crystal & space group & theory & result \\
\hline
ordered LiMg0.25Cd0.75 & #115 & DFT (r2SCAN) & electron occupation of the 4d subshell per cadmium atom 10; occupied Cd 4d band center relative to the Fermi level -9.02 eV \\
RhSn2Y & #63 & DFT (r2SCAN) & electron occupation of the 5p subshell per tin atom 2.7; occupied Sn 5p band center relative to the Fermi level -3.48 eV \\
CeF8Li2Mo & #2 & r²SCAN+U & volume per atom 12.7 A^3/atom \\
CaLa2Sn9 & #123 & DFT (r2SCAN) & bulk elastic modulus 56 GPa \\